The reaction O-H* + Hf(OtBu)4 → O-Hf(OtBu)3* + tBuOH (first ligand exchange) on hydroxyl-covered α-Al2O3(0001) surface bearing 15.3 bridging OH groups nm⁻² (surface supercell of 1.37 nm²) was studied in r²SCAN+rVV10 (remark: this method missed its lab check on barriers; crowded by its periodic images), where its activation barrier (from the adsorbed state) equals 0.40 eV, its transition-state energy (relative to the separated reactants) equals -1.39 eV and its reverse barrier (from the adsorbed products) equals 0.61 eV. The etch step Cl2(g) → Cl (on 1 Pt) + Cl (on 3 Pt) (Cl2 breaking its Cl-Cl bond) on (111)-oriented platinum with a clean surface (cell area 1.07 nm²) was studied in r²SCAN+rVV10 (remark: not checked against measurements; no saddle was found), where its activation barrier (from the start of the path) equals 0.00 eV. Within HSE06-D3(BJ)//r²SCAN+rVV10, the etch step *SnF + HF(g) → *SnF-F + H (on 1 O) (HF splitting its H-F bond) on fluorinated rutile SnO2(110), with 4.7 terminal F and 4.7 bridging F per nm² (1.29 nm² cell) (remark: not checked against measurements; sensitive to the slab's thickness) is found to have an activation barrier (from the adsorbed state) of 1.80 eV, a transition-state energy (relative to the separated reactants) of 1.42 eV and a reverse barrier of 0.13 eV. The reaction Ga (adatom) + In (top layer) → Ga (top layer) + In (adatom) (an adatom's exchange into the top layer) on clean InAs(110) (1.57 nm² cell) was studied in RPBE//r²SCAN+rVV10 (remark: not checked against measurements), where its activation barrier equals 0.88 eV and its reverse barrier equals 1.26 eV.